First-principles data

Calculations on Mn$_2$Co$_3$Si (10$\bar{1}$2) [P6$_3$/mmc] with r2SCAN meta-GGA yield a work function of 4.09 eV.
Calculations on V$_8$Co (10$\bar{1}$0) [R$\bar{3}$] with r2SCAN meta-GGA yield a work function of 4.60 eV.
Calculations on half-Heusler ScPtSb (110) with r2SCAN meta-GGA yield a work function of 3.90 eV.
With DFT (PBEsol), we obtain for Ti$_4$As$_3$ (110) [I$\bar{4}$3d] a work function of 3.30 eV.
With r2SCAN meta-GGA, we obtain for the (101) surface of Mn3Ga4 [C2/m] a work function of 4.39 eV.
Calculations on CuAl2-type iron digermanide (112) with r2SCAN meta-GGA yield a work function of 4.33 eV.
Calculations on A15 V$_3$Ir (210) with r2SCAN meta-GGA yield a work function of 4.37 eV.
Calculations on Ti$_5$P$_3$ (11$\bar{2}$2) [P6$_3$/mcm] with r2SCAN meta-GGA yield a work function of 3.74 eV.
Calculations on the (011) surface of YCoNi [Imma] with r2SCAN meta-GGA yield a work function of 2.93 eV.
With r2SCAN meta-GGA, we obtain for the (0001) surface of MnFeGe [P-3m1] a work function of 3.68 eV.
With r2SCAN meta-GGA, we obtain for BaPd$_2$In (101) [Pnma] a work function of 2.40 eV.
With DFT (PBEsol), we obtain for MgCoGa (121) [Imma] a work function of 4.21 eV.